Calculated properties

* AgCuSb (P4/nmm), (100)-oriented surface, 12.5 Å film: DFT (LDA) (remark: doubtful: it includes the strain energy of another functional's geometry) surface energy γ 0.92 J m-2
* YAu, thin (100)-oriented layer, about 11 Å thick, with Ag for the outermost Au: BEEF-vdW workfunction 3.48 eV
* Zr2PtPdGa2 (P-6m2): DFT-PBEsol density of states N(E) averaged over approximately EF ± 0.2 eV 0.542 states/eV per atom
* MgAuCuO₄ (Imma), Na incorporated on the Mg sublattice (NaMg), 1 in 4: DFT-PBEsol (remark: doubtful: it relaxed to a cell whose proportions differ from the given one's by over 8%) substitution energy 2.96 eV